The (100) surface of Fe1 Pt2 V1 (space group Pmmn) (6.4 Å thick) was studied in DFT (PBEsol) (remark: doubtful), where its DOS near E_F (about ±0.2 eV) equals 0.948 states/eV per atom, its spin polarization P close to the Fermi level equals -52.50 % and its largest atomic spin magnetic moment equals 2.861 Bohr magnetons. Within DFT (r2SCAN), Al1 Ti3 Zn1 (space group Cmcm) is found to have a lattice parameter along the a axis of 3.952 Å, a b-axis lattice constant of 20.48 Å, a unit-cell parameter c of 3.947 Å, a mass density of 4.906 g/cm3, a mean nearest-neighbour (NN) spacing of 2.793 Å and a separation of the closest pair of atoms of 2.793 Å. The (110) surface of Pd5 Sc1 Zn4 (space group P4/mmm) (6.7 Å thick) was studied in hybrid DFT (HSE06), where its calculated band-gap energy equals 0.00 eV. Within hybrid DFT (HSE06), a V(Pd) (q = 0) center (next to 2 Cu, 6 In and 6 Pd) in Cu1 In5 Pd6 (space group C2/m) (24 atoms per supercell) is found to have a DOS near E_F (about ±0.4 eV) of 0.303 states/eV per atom. Within r²SCAN+SOC, the (110) surface of Ru3 Ti5 (space group P4/mmm) (4.3 Å thick) (remark: doubtful: it includes the strain energy of another functional's geometry) is found to have a surface energy of 2.33 J m-2. Within BEEF-vdW, a Mn(Cu) center in Cu6 Se8 Sn1 W1 (space group F-43m) (on 1 of 24 sublattice sites) is found to have a calculated E_LUMO − E_HOMO of 0.136 eV. The (110) surface of Al1 Cu1 Ir1 Ru1 (space group P4mm) (10.1 Å thick) was studied in DFT (r2SCAN), where its surface energy equals 2.18 J m-2. Br3 Gd5 O10 Se2 (space group C2/m) was studied in hybrid DFT (HSE06), where its calculated widest band gap in the vicinity of the Fermi level equals 4.910 eV, its calculated E_LUMO − E_HOMO equals 4.910 eV and its largest atomic spin magnetic moment equals 6.846 Bohr magnetons. Within SevenNet-0 (machine-learned potential), the (110) surface of Fe1 Mn2 Ni2 Pd1 (space group P4mm) (7.7 Å thick) is found to have a surface energy of 1.31 J m-2. Ba2 S2 Se1 Te1 (space group Pm) was studied in rev-vdW-DF2, where its calculated band-gap energy equals 0.23 eV. The (110) surface of Fe5Co3PtNi (space group P4mm) (7.7 Å film) was studied in HSEsol, where its E_vac − E_F equals 4.76 eV. Co4 Fe3 Ni1 (space group P-6m2) was studied in SevenNet-l3i5 (machine-learned potential), where its V/N equals 11.3 Å3/atom. Within GAM, a Ge(Ga) center in Ag6 Ga1 Zn1 (space group P4/mmm) (on 1 of 4 sublattice sites) is found to have a DOS near E_F (about ±0.4 eV) of 0.291 states/eV per atom. Within HSE12s, the (100) surface of Na2 Pt1 Te2 (space group Cmc21) (7.8 Å thick) is found to have a calculated minimum direct band gap of 1.670 eV. Within DFT (PBEsol), an O(N) center (next to 4 Hf and 2 W) in Hf1 N2 W3 (space group P4mm) (on 1 of 8 sublattice sites) is found to have a DOS near E_F (about ±0.4 eV) of 0.334 states/eV per atom. Within DFT (PBEsol), CuNi5In2 (space group Amm2) is found to have an enthalpy of formation of -0.11 eV/atom. Within DFT (LDA), S substituting for Se (site 5 of 5) in SnPt4Se10 (space group P-3m1) (10% S) is found to have a DOS near E_F (about ±0.4 eV) of 0.230 states/eV per atom. Ca5Zn4Ge (space group P4/mmm) was studied in DFT (LDA) (remark: doubtful: it includes the strain energy of another functional's geometry), where its enthalpy of formation equals -0.24 eV/atom. Within DFT (PBEsol), the (10-10) surface of TaMoFe4 (space group P-3m1) (8.1 Å film) is found to have a mean nearest-neighbour (NN) spacing of 2.403 Å, a slab thickness d between the centres of the outermost atoms of 6.874 Å and a separation of the closest pair of atoms of 2.216 Å. Ca substituting for Lu in scheelite-type LuVO4 (space group I41/a) (1 in 4) was studied in DFT (r2SCAN), where its energy of substitution equals 4.03 eV. The (11-20) surface of MgCd2STe2 (space group P3m1) (11.0 Å film) was studied in DFT (PBEsol), where its E_vac − E_CBM equals 4.05 eV. Within hybrid DFT (HSE06), Ca substituting for Mg in Mg2In3MnS8 (space group R-3m) (1 in 4) is found to have a DOS near E_F (about ±0.4 eV) of 0.029 states/eV per atom, a spin polarization P close to the Fermi level of 99.32 %, a total magnetic moment per cell of 8 Bohr magnetons and a largest atomic spin magnetic moment of 4.584 Bohr magnetons. SrMg2Bi2 (space group C2/m) was studied in HISS, where its calculated band-gap energy equals 0.68 eV. Within DFT (PBEsol), the (001) surface of In1 Pd2 (space group Pnma) (12.4 Å thick) is found to have a surface energy of 1.43 J m-2. Within vdW-DF2, the (11-20) surface of As2 Au1 La1 Zn1 (space group P3m1) (4.3 Å thick) is found to have an E_vac − E_CBM of 2.99 eV. Within LAK, C1 S1 Se2 Tl2 (space group Cc) (remark: doubtful: it includes the strain energy of another functional's geometry) is found to have a ΔH_mix relative to Tl2CS3 (C2/c) and Tl2CSe3 (C2/c) of -3.621 meV atom⁻¹. Cu1 Fe2 Hf3 (space group P4/mmm) was studied in DFT (PBEsol), where its bulk elastic modulus equals 169 GPa. Within hybrid DFT (HSE06), the (110) surface of ZrNi5Al4 (space group P4/mmm) (6.1 Å film) (remark: doubtful: it includes the strain energy of another functional's geometry) is found to have a surface energy of 1.63 J m-2. The (100) surface of Cs2 I4 Mg1 (space group I4/mmm) (5.8 Å thick) was studied in hybrid DFT (HSE06), where its surface energy equals 0.07 J m-2. As substituting for N in Ag3NO3Se (space group R3c) (1 in 4) was studied in DFT (r2SCAN), where its energy of substitution equals -1.09 eV. The (010) surface of Ca1 Ga2 Ge2 Sr2 (space group Immm) (4.6 Å thick) was studied in r²SCAN+SOC, where its DOS near E_F (about ±0.2 eV) equals 0.819 states/eV per atom. Within MACE-MPA-0 (machine-learned potential), ZrSnO4 (space group I41md) is found to have a ΔH_mix relative to SnO2 (P42/mnm) and ZrO2 (P42/mnm) of 53.69 meV atom⁻¹.